Relaxed structures from a DFT study of these cases:
- an N dangling bond (backed by two Si) with S in place of the N near the interface of Si3N4 on Si(001)
- an N dangling bond (backed by two Si) near the interface of Si3N4 on Si(001)

They can include metastable forms and reference structures, such as a clean host or a free molecule. Learned potentials proposed many of the starting structures, and made any amorphous part.

A periodic cell (H17N71SSi163), relaxed in r2SCAN:
252
Lattice="11.5491 0 0 0 11.5491 0 0.5542 0.4135 28.1478" pbc="T T T"
N 6.848 3.53 0.012
N 11.391 5.007 0.047
Si 6.575 8.948 0.058
N 6.578 10.635 0.149
H 0.079 5.981 0.196
N 4.023 3.923 0.457
N 4.162 0.227 0.576
Si 9.727 0.45 0.8
Si 9.931 4.54 0.969
Si 9.726 8.455 0.982
Si 2.464 3.453 1.132
Si 5.629 3.796 1.201
Si 2.552 11.522 1.235
Si 2.817 7.727 1.324
Si 5.649 11.416 1.42
Si 5.212 7.835 1.551
Si 9.976 2.362 2.218
Si 2.121 5.663 2.334
Si 9.777 6.375 2.37
Si 5.881 5.804 2.502
Si 9.634 10.2 2.486
Si 5.993 1.922 2.574
Si 2.166 9.64 2.574
Si 2.264 1.807 2.701
Si 5.714 9.679 2.937
Si 8.038 2.163 3.721
Si 0.187 6.056 3.699
Si 0.204 2.148 3.792
Si 7.874 6.045 3.762
Si 0.102 9.885 3.768
Si 3.962 5.771 3.882
Si 7.826 9.849 3.953
Si 4.145 1.936 4.051
Si 3.837 9.736 4.223
Si 0.187 4.111 5.11
Si 7.932 4.08 5.113
Si 0.169 7.927 5.14
Si 0.167 0.225 5.195
Si 7.895 0.273 5.223
Si 7.855 7.883 5.234
Si 4.046 3.93 5.3
Si 3.948 7.699 5.316
Si 4.004 0.128 5.491
Si 9.831 4.063 6.514
Si 9.81 7.861 6.549
Si 9.81 0.184 6.599
Si 2.065 4.035 6.566
Si 6.022 4.036 6.556
Si 2.021 7.847 6.613
Si 5.932 7.84 6.593
Si 2.014 0.208 6.69
Si 6.013 0.191 6.681
Si 9.814 2.156 7.914
Si 9.818 5.953 7.933
Si 9.807 9.772 7.946
Si 2.04 2.158 7.989
Si 5.98 2.153 7.977
Si 2.057 5.936 7.963
Si 5.973 5.936 7.955
Si 2.066 9.77 7.971
Si 5.974 9.759 7.968
Si 4.013 2.163 9.293
Si 7.912 2.157 9.314
Si 11.713 5.937 9.339
Si 4.016 5.964 9.284
Si 7.894 5.954 9.308
Si 7.887 9.746 9.334
Si 4.019 9.78 9.298
Si 11.715 9.751 9.349
Si 11.686 2.157 9.35
Si 4.016 0.189 10.587
Si 7.892 0.191 10.599
Si 11.713 0.181 10.625
Si 4.009 4.08 10.679
Si 7.887 4.074 10.712
Si 11.717 4.067 10.745
Si 7.884 7.826 10.732
Si 11.73 7.825 10.745
Si 4.023 7.857 10.694
Si 5.948 0.222 11.913
Si 2.104 0.216 11.951
Si 5.926 4.092 12.043
Si 9.796 11.68 11.968
Si 2.12 4.093 12.09
Si 9.799 4.079 12.096
Si 2.125 7.842 12.114
Si 5.933 7.84 12.087
Si 9.803 7.796 12.113
Si 2.151 2.118 13.344
Si 5.877 2.123 13.3
Si 9.802 2.066 13.272
Si 2.089 9.868 13.32
Si 6.002 9.873 13.275
Si 9.805 9.772 13.363
Si 5.889 5.933 13.547
Si 2.145 5.944 13.595
Si 9.806 5.929 13.597
Si 7.839 2.002 14.525
Si 11.735 2.055 14.586
Si 4.07 10.015 14.554
Si 7.879 9.747 14.701
Si 11.728 9.809 14.707
Si 4.027 2.203 14.786
Si 7.809 5.869 14.918
Si 11.771 5.949 14.987
Si 4.036 5.946 15.097
Si 7.795 3.747 16.035
Si 4.12 8.229 15.973
Si 7.893 11.725 15.965
Si 11.72 11.761 16.014
Si 4.075 0.267 16.093
Si 11.697 3.818 16.106
Si 7.776 7.875 16.178
Si 11.849 8.011 16.235
Si 3.979 3.848 16.547
H 9.634 9.832 17.134
Si 9.717 3.196 17.218
Si 9.774 0.748 17.262
Si 9.763 8.341 17.309
Si 2.359 8.686 17.401
Si 6.06 11.69 17.414
Si 2.093 11.793 17.384
Si 5.889 8.511 17.484
Si 6.129 3.221 17.645
Si 1.827 3.317 17.707
N 6.078 10.115 18.204
N 2.17 10.263 18.26
N 1.865 1.672 18.421
N 6.282 1.554 18.479
N 2.712 7.407 18.539
N 5.588 7.317 18.714
N 9.617 4.042 18.795
H 6.311 6.606 18.782
N 6.547 4.344 18.947
H 11.541 7.248 18.929
H 6.82 10.072 18.915
N 1.188 4.317 19.064
N 3.905 5.039 19.434
Si 4.111 6.774 19.398
N 11.197 9.977 19.448
Si 9.97 11.21 19.361
Si 1.32 7.369 19.565
Si 9.913 8.753 19.608
Si 8.109 4.119 19.699
Si 11.112 4.073 19.668
Si 1.315 10.233 19.805
N 8.806 10.094 20.094
Si 6.393 1.693 20.246
Si 1.7 1.782 20.228
Si 5.263 4.249 20.194
Si 2.375 4.814 20.327
N 11.399 2.386 20.453
N 1.652 8.772 20.561
N 5.031 2.648 20.726
N 7.695 2.745 20.7
S 10.202 1.094 20.844
N 1.698 6.33 20.813
N 1.744 11.603 20.81
H 4.038 10.134 20.93
N 9.392 7.782 20.972
H 6.192 8.667 21.018
N 8.372 5.132 21.089
N 10.957 4.931 21.176
N 4.137 7.145 21.166
N 6.041 0.543 21.532
H 6.468 5.787 21.505
Si 2.57 7.712 21.532
N 5.755 5.076 21.637
Si 8.417 9.231 21.584
Si 9.636 6.154 21.669
N 6.692 9.209 21.722
N 3.084 4.415 21.866
N 4.056 10.325 21.932
Si 11.176 3.411 22.003
Si 8.18 3.705 22.057
Si 4.934 1.752 22.216
Si 4.281 5.706 22.224
Si 5.759 10.544 22.308
Si 2.731 11.407 22.289
N 3.275 1.467 22.538
N 9.683 2.972 22.498
H 11.63 8.77 22.515
Si 2.516 3.031 22.743
H 11.044 11.569 22.834
N 0.804 2.935 23.105
N 2.433 8.04 23.129
N 11.331 7.964 23.053
N 9.002 9.55 23.228
N 9.32 6.411 23.411
N 5.505 2.041 23.846
N 7.873 3.856 23.785
Si 9.842 8.088 23.833
N 2.112 10.774 23.831
N 10.919 11.506 23.845
N 8.234 0.953 23.881
N 4.242 5.939 23.925
Si 1.117 7.394 23.939
Si 9.023 2.472 23.967
N 6.084 10.8 24.023
N 1.359 5.75 24.054
Si 9.255 11.092 24.197
N 3.064 3.488 24.325
H 4.465 7.89 24.278
Si 2.688 9.194 24.345
Si 6.607 0.864 24.473
H 0.605 5.237 24.502
Si 8.395 5.357 24.505
Si 2.834 5.16 24.704
N 4.323 8.791 24.727
Si 11.973 2.706 24.778
Si 0.826 11.504 24.787
N 7.053 6.333 24.909
Si 4.456 2.784 25.049
Si 5.513 5.632 25.029
N 10.261 2.504 25.076
N 1.418 8.379 25.346
Si 5.572 9.755 25.31
N 1.292 1.469 25.511
N 10.107 8.387 25.561
N 5.224 4.128 25.782
N 11.969 4.057 25.84
N 8.825 10.831 25.87
N 9.144 4.901 26.023
N 6.589 0.994 26.213
Si 10.336 3.728 26.238
N 11.925 10.679 26.162
N 3.925 1.718 26.302
N 6.991 8.84 26.308
Si 11.682 9.005 26.277
Si 8.833 9.218 26.366
N 2.812 5.316 26.452
Si 6.768 7.077 26.475
N 4.758 10.573 26.535
N 5.2 6.5 26.589
Si 2.304 1.706 26.922
Si 5.038 0.633 27.003
H 4.036 10.039 27
Si 1.418 4.555 27.117
Si 4.43 5.047 27.06
Si 8.017 11.931 27.05
H 10.321 3.272 27.628
Si 8.588 5.077 27.689
N 7.798 6.579 27.712
Si 12.014 11.055 27.834
N 9.053 1.334 27.902
N 2.047 3.17 27.92
H 2.995 8.327 28.041
N 11.617 9.223 28.045
N 2.046 11.878 27.99
H 7.739 2.975 28.106
H 8.399 7.305 28.088
N 8.857 8.994 28.075

A periodic cell (H17N71SSi163, charge +2), relaxed in HSE06:
252
Lattice="11.5491 0 0 0 11.5491 0 0.5542 0.4135 28.1478" pbc="T T T"
N 6.825 3.541 0.014
N 11.368 5.009 0.077
Si 6.526 8.957 0.051
N 6.487 10.647 0.086
H 0.062 5.978 0.24
N 4.013 3.916 0.463
N 4.118 0.212 0.566
Si 9.662 0.453 0.796
Si 9.902 4.548 0.99
Si 9.683 8.464 0.982
Si 2.456 3.462 1.156
Si 5.618 3.8 1.217
Si 2.516 11.52 1.249
Si 2.803 7.73 1.353
Si 5.609 11.419 1.407
Si 5.194 7.834 1.568
Si 9.944 2.36 2.219
Si 2.115 5.665 2.353
Si 9.756 6.386 2.38
Si 5.874 5.805 2.514
Si 9.611 10.208 2.487
Si 5.975 1.918 2.576
Si 2.154 9.642 2.595
Si 2.252 1.806 2.716
Si 5.709 9.688 2.932
Si 8.021 2.158 3.728
Si 0.176 6.058 3.705
Si 0.184 2.148 3.791
Si 7.864 6.046 3.778
Si 0.087 9.889 3.772
Si 3.959 5.773 3.894
Si 7.816 9.852 3.963
Si 4.138 1.934 4.062
Si 3.837 9.742 4.23
Si 0.181 4.11 5.111
Si 7.93 4.077 5.121
Si 0.167 7.93 5.143
Si 0.163 0.227 5.199
Si 7.895 0.273 5.234
Si 7.854 7.886 5.245
Si 4.051 3.931 5.31
Si 3.955 7.704 5.321
Si 4.01 0.128 5.504
Si 9.832 4.06 6.519
Si 9.813 0.182 6.607
Si 2.066 4.034 6.564
Si 6.028 4.035 6.568
Si 5.938 7.842 6.606
Si 2.026 7.851 6.613
Si 9.814 7.861 6.556
Si 2.015 0.207 6.691
Si 6.021 0.19 6.695
Si 9.828 2.154 7.92
Si 9.83 5.95 7.937
Si 2.052 2.158 7.988
Si 5.995 2.152 7.987
Si 2.07 5.936 7.96
Si 5.99 5.937 7.967
Si 2.08 9.771 7.974
Si 5.991 9.759 7.983
Si 9.82 9.77 7.954
Si 4.025 2.16 9.294
Si 7.932 2.155 9.321
Si 11.73 5.936 9.338
Si 4.029 5.963 9.285
Si 7.916 5.953 9.32
Si 4.034 9.778 9.304
Si 11.703 2.155 9.352
Si 0.185 9.748 9.353
Si 7.909 9.743 9.35
Si 4.041 0.189 10.59
Si 7.925 0.191 10.611
Si 11.741 0.179 10.626
Si 4.03 4.077 10.678
Si 7.917 4.068 10.72
Si 11.744 4.066 10.743
Si 11.757 7.821 10.747
Si 4.045 7.852 10.698
Si 7.919 7.823 10.751
Si 5.976 0.221 11.915
Si 2.132 0.211 11.954
Si 5.95 4.084 12.038
Si 9.835 11.682 11.979
Si 2.145 4.09 12.091
Si 9.835 4.077 12.101
Si 2.15 7.835 12.119
Si 5.958 7.831 12.09
Si 9.849 7.795 12.131
Si 2.19 2.114 13.343
Si 5.921 2.121 13.303
Si 9.858 2.068 13.285
Si 2.12 9.863 13.323
Si 6.037 9.868 13.268
Si 9.855 9.778 13.378
Si 5.926 5.916 13.543
Si 2.178 5.935 13.599
Si 9.852 5.917 13.609
Si 7.892 2.011 14.521
Si 4.104 9.996 14.546
Si 11.794 2.051 14.611
Si 7.914 9.741 14.688
Si 11.78 9.815 14.735
Si 4.065 2.187 14.782
Si 7.849 5.864 14.909
Si 11.819 5.926 15.01
Si 4.074 5.928 15.091
Si 7.94 11.722 15.937
Si 7.876 3.752 16.037
Si 4.163 8.206 15.965
Si 4.138 0.251 16.083
Si 11.789 11.774 16.059
Si 11.787 3.788 16.164
Si 7.793 7.87 16.158
Si 11.867 7.996 16.239
Si 4.057 3.826 16.54
H 9.642 9.838 17.141
Si 9.809 0.745 17.246
Si 9.793 3.169 17.231
Si 9.767 8.341 17.289
Si 2.387 8.639 17.371
Si 2.194 11.744 17.411
Si 6.12 11.697 17.385
Si 5.927 8.533 17.475
Si 6.202 3.222 17.621
Si 1.952 3.263 17.772
N 6.128 10.135 18.186
N 2.207 10.208 18.256
N 6.331 1.565 18.447
N 2.746 7.388 18.54
N 2.031 1.615 18.576
N 9.727 3.95 18.849
N 5.638 7.391 18.764
N 6.63 4.351 18.928
H 6.373 6.697 18.855
H 11.577 7.145 18.852
H 6.872 10.091 18.889
N 1.33 4.173 19.196
Si 9.997 11.202 19.329
N 3.976 5.099 19.431
Si 4.162 6.832 19.408
N 11.176 9.929 19.375
Si 1.331 7.328 19.523
Si 9.867 8.745 19.587
Si 11.21 4.038 19.721
Si 8.178 4.079 19.695
Si 1.275 10.116 19.725
Si 5.341 4.298 20.146
N 8.834 10.13 20.111
Si 6.397 1.71 20.195
Si 1.668 1.477 20.253
Si 2.464 4.912 20.303
N 1.605 8.712 20.533
N 11.589 2.345 20.556
N 5.031 2.698 20.624
N 7.717 2.709 20.691
N 1.687 6.322 20.811
N 1.659 11.422 20.806
S 10.384 1.062 20.871
H 6.218 8.776 20.893
H 4.004 10.269 20.896
N 9.355 7.79 20.963
N 8.392 5.103 21.08
N 10.973 4.922 21.192
N 4.116 7.147 21.187
N 5.932 0.567 21.454
Si 2.539 7.703 21.53
N 5.766 5.081 21.633
H 6.486 5.789 21.551
Si 8.404 9.254 21.581
Si 9.608 6.168 21.677
N 6.673 9.263 21.663
N 3.07 4.379 21.826
N 4.01 10.384 21.91
N 2.958 1.619 22.04
Si 8.171 3.686 22.05
Si 4.807 1.783 22.056
Si 11.144 3.463 22.078
Si 4.286 5.701 22.216
Si 5.729 10.569 22.279
Si 2.635 11.359 22.276
N 9.668 2.937 22.49
H 11.579 8.72 22.483
Si 2.449 3.155 22.841
H 10.997 11.571 22.851
N 11.285 7.928 23.039
N 2.379 8.082 23.113
N 0.771 3.011 23.162
N 8.975 9.553 23.218
N 9.275 6.409 23.405
N 5.265 1.932 23.749
N 7.846 3.839 23.765
Si 9.802 8.089 23.835
N 2.096 10.838 23.839
N 8.167 0.961 23.853
N 4.209 5.912 23.912
Si 1.083 7.41 23.941
N 10.867 11.522 23.858
Si 8.988 2.461 23.972
N 6.057 10.778 23.982
N 1.351 5.766 24.084
H 4.424 7.905 24.231
Si 9.195 11.095 24.195
Si 6.52 0.849 24.419
N 3.025 3.487 24.369
Si 2.653 9.215 24.352
Si 8.358 5.349 24.505
H 0.605 5.266 24.566
N 4.287 8.797 24.694
Si 11.928 2.73 24.831
Si 2.816 5.185 24.751
Si 0.767 11.537 24.81
N 7.014 6.321 24.891
Si 5.485 5.614 25.026
N 10.222 2.527 25.08
Si 4.408 2.754 25.07
N 1.371 8.419 25.326
Si 5.548 9.745 25.292
N 1.258 1.488 25.526
N 10.067 8.41 25.55
N 5.196 4.101 25.759
N 8.754 10.837 25.848
N 11.926 4.08 25.875
N 9.099 4.908 26.018
N 6.518 1.014 26.151
N 11.885 10.699 26.169
N 3.875 1.707 26.314
Si 10.285 3.743 26.264
N 6.946 8.836 26.281
Si 11.633 9.03 26.28
Si 8.784 9.229 26.362
N 2.794 5.307 26.476
Si 6.734 7.074 26.46
N 4.701 10.572 26.486
N 5.172 6.473 26.565
Si 7.951 0.398 27.02
Si 4.997 0.613 27.002
Si 2.264 1.709 26.961
H 4.035 10.01 26.997
Si 4.418 5.021 27.07
Si 1.39 4.556 27.157
H 10.25 3.254 27.641
Si 8.556 5.094 27.698
N 7.766 6.594 27.696
N 8.991 1.325 27.887
N 2.029 3.175 27.94
Si 11.96 11.066 27.851
N 11.566 9.238 28.034
N 1.992 11.883 28.012
H 7.721 2.989 28.109
H 8.351 7.328 28.082
H 2.982 8.331 28.069
N 8.808 9.014 28.066

A periodic cell (H17N71SSi163, charge +1, net moment 1 μB), relaxed in HSE06:
252
Lattice="11.5491 0 0 0 11.5491 0 0.5542 0.4135 28.1478" pbc="T T T"
N 6.847 3.532 0.021
N 11.384 4.994 0.068
Si 6.558 8.946 0.053
N 6.546 10.633 0.133
H 0.06 5.971 0.206
N 4.027 3.937 0.467
N 4.149 0.217 0.579
Si 9.704 0.446 0.805
Si 9.92 4.536 0.982
Si 9.713 8.459 0.978
Si 2.471 3.462 1.144
Si 5.631 3.8 1.212
Si 2.541 11.521 1.242
Si 2.817 7.727 1.349
Si 5.635 11.411 1.421
Si 5.21 7.832 1.566
Si 9.964 2.357 2.222
Si 2.122 5.662 2.346
Si 9.774 6.377 2.373
Si 5.884 5.803 2.513
Si 9.629 10.2 2.488
Si 5.986 1.918 2.577
Si 2.166 9.642 2.588
Si 2.264 1.808 2.707
Si 5.714 9.679 2.942
Si 8.033 2.158 3.725
Si 0.185 6.054 3.703
Si 0.199 2.148 3.791
Si 7.876 6.045 3.771
Si 0.1 9.884 3.772
Si 3.964 5.769 3.888
Si 7.826 9.848 3.959
Si 4.144 1.934 4.057
Si 3.838 9.739 4.231
Si 0.185 4.109 5.111
Si 7.933 4.077 5.116
Si 0.17 7.926 5.141
Si 0.167 0.225 5.196
Si 7.896 0.271 5.228
Si 7.857 7.883 5.24
Si 4.049 3.929 5.305
Si 3.951 7.698 5.318
Si 4.007 0.128 5.499
Si 9.832 4.059 6.515
Si 9.813 0.182 6.601
Si 2.065 4.033 6.565
Si 6.025 4.033 6.559
Si 2.024 7.847 6.613
Si 5.935 7.84 6.596
Si 9.814 7.86 6.551
Si 2.014 0.207 6.691
Si 6.018 0.19 6.686
Si 9.819 2.153 7.915
Si 9.822 5.949 7.932
Si 9.812 9.77 7.948
Si 2.043 2.157 7.988
Si 5.985 2.151 7.979
Si 2.061 5.934 7.96
Si 5.978 5.934 7.956
Si 2.071 9.769 7.971
Si 5.98 9.758 7.972
Si 4.017 2.16 9.292
Si 7.919 2.155 9.314
Si 11.691 2.155 9.35
Si 11.717 5.934 9.336
Si 4.021 5.961 9.28
Si 7.9 5.95 9.306
Si 7.894 9.743 9.338
Si 11.721 9.748 9.349
Si 4.024 9.777 9.298
Si 4.024 0.188 10.586
Si 7.903 0.19 10.6
Si 11.721 0.179 10.623
Si 4.015 4.077 10.676
Si 7.896 4.07 10.71
Si 11.724 4.065 10.742
Si 7.892 7.82 10.732
Si 11.736 7.821 10.742
Si 4.029 7.852 10.691
Si 2.112 0.212 11.948
Si 5.957 0.219 11.91
Si 5.934 4.087 12.038
Si 9.808 11.681 11.97
Si 2.127 4.09 12.086
Si 9.807 4.078 12.093
Si 2.132 7.835 12.11
Si 5.94 7.832 12.084
Si 9.811 7.791 12.11
Si 2.162 2.115 13.338
Si 5.891 2.12 13.297
Si 9.818 2.068 13.274
Si 2.097 9.861 13.313
Si 6.015 9.866 13.266
Si 9.811 9.768 13.356
Si 5.901 5.923 13.543
Si 2.153 5.938 13.591
Si 9.815 5.924 13.595
Si 7.855 2.006 14.522
Si 4.081 9.999 14.54
Si 11.753 2.058 14.591
Si 7.888 9.745 14.696
Si 11.735 9.796 14.696
Si 4.038 2.191 14.777
Si 7.82 5.867 14.915
Si 11.78 5.942 14.984
Si 4.046 5.931 15.089
Si 7.817 3.747 16.037
Si 4.135 8.213 15.961
Si 7.901 11.726 15.954
Si 11.722 11.75 15.997
Si 4.096 0.252 16.075
Si 11.719 3.817 16.123
Si 7.782 7.876 16.17
Si 11.85 8.003 16.228
Si 4.007 3.831 16.537
H 9.641 9.847 17.137
Si 9.784 0.743 17.248
Si 9.739 3.183 17.221
Si 9.765 8.351 17.301
Si 2.107 11.746 17.337
Si 2.365 8.66 17.375
Si 6.072 11.694 17.404
Si 5.899 8.52 17.475
Si 6.15 3.213 17.642
Si 1.863 3.297 17.712
N 6.092 10.122 18.19
N 2.172 10.235 18.234
N 1.868 1.627 18.399
N 6.287 1.557 18.473
N 2.725 7.401 18.536
N 5.603 7.349 18.729
N 9.653 4.005 18.813
H 6.332 6.648 18.812
N 6.57 4.341 18.943
H 11.561 7.237 18.89
H 6.832 10.078 18.898
N 1.252 4.213 19.148
Si 9.982 11.201 19.343
N 3.928 5.066 19.437
Si 4.13 6.8 19.4
N 11.194 9.958 19.423
Si 1.329 7.377 19.546
Si 9.897 8.75 19.604
Si 8.128 4.103 19.699
Si 11.137 4.05 19.692
Si 1.307 10.194 19.761
Si 1.6 1.626 20.125
N 8.824 10.106 20.102
Si 6.385 1.704 20.235
Si 5.287 4.263 20.18
Si 2.406 4.883 20.314
N 11.439 2.357 20.476
N 1.653 8.766 20.546
N 5.024 2.666 20.701
N 7.702 2.732 20.697
N 1.685 6.345 20.809
N 1.719 11.555 20.783
S 10.261 1.078 20.854
H 4.032 10.209 20.914
N 9.378 7.786 20.971
H 6.206 8.72 20.978
N 8.379 5.118 21.087
N 10.962 4.921 21.183
N 4.124 7.136 21.174
N 6.008 0.564 21.522
H 6.46 5.783 21.535
Si 2.563 7.719 21.531
N 5.748 5.07 21.641
Si 8.416 9.244 21.588
Si 9.622 6.161 21.677
N 6.689 9.245 21.703
N 3.051 4.375 21.84
N 4.04 10.363 21.921
Si 11.17 3.429 22.036
Si 8.186 3.694 22.054
Si 4.9 1.772 22.187
Si 4.267 5.689 22.218
Si 5.75 10.566 22.306
Si 2.705 11.421 22.284
N 3.197 1.529 22.424
N 9.685 2.944 22.489
H 11.613 8.744 22.504
Si 2.514 3.073 22.84
H 11.023 11.575 22.848
N 11.315 7.941 23.045
N 0.807 2.956 23.119
N 2.413 8.058 23.122
N 9 9.555 23.225
N 9.3 6.414 23.41
N 5.444 2.018 23.835
N 7.881 3.849 23.774
Si 9.83 8.091 23.832
N 2.099 10.803 23.82
N 8.218 0.958 23.885
N 4.226 5.926 23.917
Si 1.107 7.403 23.942
N 10.9 11.52 23.856
Si 9.02 2.467 23.971
N 6.078 10.8 24.016
N 1.363 5.761 24.079
Si 9.238 11.094 24.207
H 4.445 7.911 24.255
Si 2.671 9.214 24.339
N 3.061 3.502 24.378
Si 6.585 0.862 24.469
H 0.615 5.254 24.547
Si 8.385 5.354 24.508
Si 2.832 5.184 24.745
N 4.306 8.809 24.707
Si 11.967 2.717 24.8
Si 0.809 11.521 24.794
N 7.04 6.324 24.905
Si 5.499 5.634 25.03
N 10.261 2.527 25.073
Si 4.457 2.779 25.081
N 1.399 8.407 25.331
Si 5.565 9.755 25.306
N 1.292 1.479 25.515
N 10.095 8.402 25.553
N 5.217 4.133 25.789
N 11.966 4.068 25.855
N 8.8 10.832 25.868
N 9.133 4.907 26.023
N 6.569 0.997 26.203
Si 10.328 3.742 26.25
N 11.915 10.695 26.164
N 3.918 1.711 26.316
N 6.978 8.838 26.299
Si 11.663 9.025 26.273
Si 8.816 9.221 26.366
N 2.807 5.331 26.48
Si 6.759 7.077 26.469
N 4.743 10.568 26.526
N 5.187 6.506 26.573
Si 2.299 1.707 26.941
Si 5.031 0.619 27.013
H 4.039 10.024 27.003
Si 1.415 4.553 27.141
Si 4.429 5.054 27.074
Si 7.996 11.932 27.051
H 10.298 3.259 27.632
Si 8.578 5.081 27.694
N 7.784 6.581 27.707
Si 11.995 11.062 27.841
N 9.034 1.325 27.904
N 2.057 3.173 27.929
N 11.596 9.236 28.034
N 2.027 11.883 28.002
H 7.742 2.98 28.12
H 8.378 7.312 28.086
H 2.997 8.328 28.066
N 8.839 8.994 28.07
